DFT results

B₁₃Ge₂ in No. 166 by DFT-r2SCAN (remark: without LO-TO splitting) => highest phonon wavenumber at q = 0 (without LO–TO splitting) 972 cm⁻¹